First-principles data

- monoclinic Ga2O3, germanium substitutional on gallium, 1 × 10²⁰ defects per cm³ on tetrahedral gallium sites, each of charge +1, excluding scattering by free electrons and holes, mean over crystal directions: PBEsol (partly with r2SCAN force constants) + T-matrix and Boltzmann transport (remark: the same calculation in r2SCAN missed its lab check on dopants that give free carriers; the defect's scattering is probably a little low) lattice thermal conductivity at 300 K (with only the defect's force-constant change) 16.5 W/(m K)
- 3C-SiC (F-43m), nitrogen substitutional on carbon, +1 charge state, excluding phonon scattering by free carriers: r2SCAN + T-matrix and Boltzmann transport (remark: this method missed its lab check on dopants that give free carriers; the defect's scattering is probably a little low; the change in the bonds probably reaches beyond the atoms calculated) lattice thermal conductivity at 300 K (1e17 defects/cm³) 505 W/(m K), lattice thermal conductivity at 300 K (1e18 defects/cm³) 505 W/(m K), lattice thermal conductivity at 300 K (1e19 defects/cm³) 503 W/(m K), lattice thermal conductivity at 300 K (1e20 defects/cm³) 484 W/(m K), lattice thermal conductivity at 300 K (1e21 defects/cm³) 389 W/(m K)
- wurtzite AlN (P63mc), La on Al's site, neutral, 1e20 defects/cm³: HSE06 (partly with r2SCAN force constants) + T-matrix and Boltzmann transport (remark: the same calculation in r2SCAN missed its lab check; from a small supercell, whose images affect the defect strongly) lattice thermal conductivity at 300 K (perpendicular to c) 105 W/(m K), lattice thermal conductivity at 300 K (along c) 110 W/(m K)
- GaInZnO4 (R3m), iron substitutional on gallium, modeled as ordered, 1 x 10^20 defects per cm^3 of charge +1 and 4 unpaired spins, ignoring phonon scattering by free carriers, mean over all directions: PBEsol (partly with r2SCAN force constants) + T-matrix and Boltzmann transport (remark: the same calculation in r2SCAN missed its lab check on dopants that give free carriers; the defect's scattering is probably a little low; leaves out scattering by the defect's spin or reorientation; the change in the bonds probably reaches beyond the atoms calculated; the real, disordered material conducts heat much less well) lattice thermal conductivity at 300 K (free paths limited by boundaries to 20 nm) 5.25 W/(m K), lattice thermal conductivity at 300 K (free paths limited by boundaries to 100 nm) 9.34 W/(m K), lattice thermal conductivity at 300 K (free paths limited by boundaries to 1000 nm) 15.9 W/(m K)
- bixbyite In2O3, interstitial copper, +1 charge state, excluding phonon scattering by free carriers: PBEsol (partly with r2SCAN force constants) + T-matrix and Boltzmann transport (remark: the same calculation in r2SCAN missed its lab check on dopants that give free carriers; the defect's scattering is probably a little low; rough, as an atom is too loosely held to be harmonic) lattice thermal conductivity at 300 K (1e17 defects/cm³) 12.7 W/(m K), lattice thermal conductivity at 300 K (1e18 defects/cm³) 12.4 W/(m K), lattice thermal conductivity at 300 K (1e19 defects/cm³) 10.6 W/(m K), lattice thermal conductivity at 300 K (1e20 defects/cm³) 6.80 W/(m K)
- zinc-blende GaP (F-43m), Mo on Ga's site, charge +1, 2 unpaired electrons, no free-carrier scattering: PBEsol (partly with r2SCAN force constants) + T-matrix and Boltzmann transport (remark: the same calculation in r2SCAN missed its lab check on dopants that give free carriers; the defect's scattering is probably a little low; leaves out scattering by the defect's spin or reorientation; from a small supercell, whose images affect the defect strongly) lattice thermal conductivity at 300 K (1e17 defects/cm³) 96.8 W/(m K), lattice thermal conductivity at 300 K (1e18 defects/cm³) 95.8 W/(m K), lattice thermal conductivity at 300 K (1e19 defects/cm³) 87.1 W/(m K), lattice thermal conductivity at 300 K (1e20 defects/cm³) 53.9 W/(m K), lattice thermal conductivity at 300 K (1e21 defects/cm³) 22.3 W/(m K)
- cubic diamond (C), interstitial arsenic, q = +1, 2S = 2, no scattering by free electrons or holes: HSE06 (partly with r2SCAN force constants) + T-matrix and Boltzmann transport (remark: the same calculation in r2SCAN missed its lab check on dopants that give free carriers; leaves out scattering by the defect's spin or reorientation; from a small supercell, whose images affect the defect strongly) lattice thermal conductivity at 300 K (1e17 defects/cm³) 2570 W/(m K), lattice thermal conductivity at 300 K (1e18 defects/cm³) 2270 W/(m K), lattice thermal conductivity at 300 K (1e19 defects/cm³) 1320 W/(m K), lattice thermal conductivity at 300 K (1e20 defects/cm³) 413 W/(m K)
- alpha-Al2O3 (R-3c), carbon substitutional on oxygen, orientationally averaged, 1×10²⁰ cm⁻³ defects in the +4 charge state, C displaced on relaxation into an interstitial–vacancy-like pair, without phonon–carrier scattering: r2SCAN + T-matrix and Boltzmann transport (remark: this method missed its lab check on dopants that give free carriers) lattice thermal conductivity at 300 K (with only the defect's mass change) 39.4 W/(m K)
- diamond-cubic Ge (Fd-3m), ruthenium substitutional, neutral charge state: r2SCAN + T-matrix and Boltzmann transport (remark: this method missed its lab check) lattice thermal conductivity at 300 K (1e17 defects/cm³) 60.4 W/(m K), lattice thermal conductivity at 300 K (1e18 defects/cm³) 60.2 W/(m K), lattice thermal conductivity at 300 K (1e19 defects/cm³) 58.6 W/(m K), lattice thermal conductivity at 300 K (1e20 defects/cm³) 48.9 W/(m K), lattice thermal conductivity at 300 K (1e21 defects/cm³) 28.5 W/(m K)